Computed values

Co3NiSi8 [Cmmm] by revTPSS => near-Fermi-level density of states (DOS, window half-width ≈ 0.4 eV) 0.254 states/eV per atom
O₄TiV [No. 119], initial space group Imm2 by r2SCAN meta-GGA => near-Fermi-level density of states (DOS, window half-width ≈ 0.4 eV) 0.409 states/eV per atom, spin polarisation in the vicinity of the Fermi level 97.94 %, largest local magnetic moment (spin contribution) 1.020 μ_B
O₅SbW [No. 62] by DFT (PBE) => near-Fermi-level density of states (DOS, window half-width ≈ 0.4 eV) 0.239 states/eV per atom
C₄TaTi₄W₃ [No. 8], biaxial ε_∥ = +3%, (001) plane by DFT-LDA => near-Fermi-level density of states (DOS, window half-width ≈ 0.4 eV) 0.664 states/eV per atom
O₈Ti₂VW [No. 47] by PW91 => near-Fermi-level density of states (DOS, window half-width ≈ 0.4 eV) 0.481 states/eV per atom, spin polarisation in the vicinity of the Fermi level 57.11 %, largest local magnetic moment (spin contribution) 1.304 μ_B
C₈Si₇Ta [No. 156] by DFT (PBE) => near-Fermi-level density of states (DOS, window half-width ≈ 0.4 eV) 0.118 states/eV per atom
CoNiSi₄ [No. 74] by DFT (PBEsol) => near-Fermi-level density of states (DOS, window half-width ≈ 0.4 eV) 0.202 states/eV per atom
Hf3NbO8 [P-4m2] by DFT (PBE) => near-Fermi-level density of states (DOS, window half-width ≈ 0.4 eV) 0.260 states/eV per atom
C₃Ge₃PbSi₅ [No. 156] by r2SCAN meta-GGA => near-Fermi-level density of states (DOS, window half-width ≈ 0.4 eV) 0.126 states/eV per atom
Pb2SiGe3 [P3m1] by DFT (PBEsol) => near-Fermi-level density of states (DOS, window half-width ≈ 0.4 eV) 0.192 states/eV per atom
NbSe₈TaW₂ [No. 156] by DFT (PBE) => near-Fermi-level density of states (DOS, window half-width ≈ 0.4 eV) 0.364 states/eV per atom
orthorhombic AgF₂, -3% [100] uniaxial strain, lateral dimensions fixed by rVV10 => near-Fermi-level density of states (DOS, window half-width ≈ 0.4 eV) 0.574 states/eV per atom
Ag6AsPO8 [P23] by DFT (PBEsol) => near-Fermi-level density of states (DOS, window half-width ≈ 0.4 eV) 0.079 states/eV per atom
C₃NbTa₂ [No. 187], -3% [0001] uniaxial strain, lateral dimensions fixed by WC => near-Fermi-level density of states (DOS, window half-width ≈ 0.4 eV) 0.407 states/eV per atom
C₄Si₃V [No. 156], constrained to the TaSi₃C₄ lattice by GFN1-xTB (tight binding) => near-Fermi-level density of states (DOS, window half-width ≈ 0.4 eV) 0.632 states/eV per atom
Al₂Ga₄N₃PSb₂ [No. 6], +1.6% uniaxial deformation along [001] by DFT (PBEsol) => near-Fermi-level density of states (DOS, window half-width ≈ 0.4 eV) 0.222 states/eV per atom, uniaxial stress (tension positive) 1.911 GPa
C₂La₄N₅ [No. 12] by r2SCAN+D4 => near-Fermi-level density of states (DOS, window half-width ≈ 0.4 eV) 0.227 states/eV per atom
Ge₆Ti₉Zr [No. 38], biaxial ε_∥ = -0.8%, (010) plane by DFT (PBEsol) => near-Fermi-level density of states (DOS, window half-width ≈ 0.4 eV) 0.701 states/eV per atom, strain energy per atom 2.329 meV atom⁻¹, ⟨σ_∥⟩ (tension positive) -2.244 GPa
klockmannite CuSe, biaxial ε_∥ = +3%, (0001) plane by DFT (PBE) => near-Fermi-level density of states (DOS, window half-width ≈ 0.4 eV) 0.399 states/eV per atom
Fe₇NiPt₈ [No. 65], biaxial ε_∥ = -1%, (001) plane by DFT (PBEsol) => near-Fermi-level density of states (DOS, window half-width ≈ 0.4 eV) 0.883 states/eV per atom, spin polarisation in the vicinity of the Fermi level -30.63 %, largest local magnetic moment (spin contribution) 2.879 μ_B, strain energy per atom 4.263 meV atom⁻¹, ⟨σ_∥⟩ (tension positive) -4.971 GPa
Pd₄Y₃ [No. 148] by DFT-LDA => near-Fermi-level density of states (DOS, window half-width ≈ 0.4 eV) 0.525 states/eV per atom
InB5P6 [P-62m] by PBE+D3(BJ) (remark: doubtful) => near-Fermi-level density of states (DOS, window half-width ≈ 0.4 eV) 0.065 states/eV per atom
AsPd₂ [No. 36] by SCAN => near-Fermi-level density of states (DOS, window half-width ≈ 0.4 eV) 0.354 states/eV per atom
NbS₄Se₄TaW₂ [No. 187] by optB88-vdW => near-Fermi-level density of states (DOS, window half-width ≈ 0.4 eV) 0.408 states/eV per atom